Calculated properties

Crystal, Space group, Functional, Result
rhombohedral ScBiS₃, R3c, r2SCAN meta-GGA, electron DOS effective mass 4.5 m0; Nc at 300 K 2.4e+20 per cm³; energy of the next conduction band above the lowest one 0.00 eV; valence-band hole effective mass 1.0 m0; hole DOS mass mdh 3.8 m0; effective density of states for holes at T = 300 K 1.9e+20 per cm³
orthorhombic PdTi₃O, Cmcm, r2SCAN meta-GGA, Re εr at 633 nm wavelength -5.0; imaginary part of the dielectric constant at a wavelength of 633 nm 25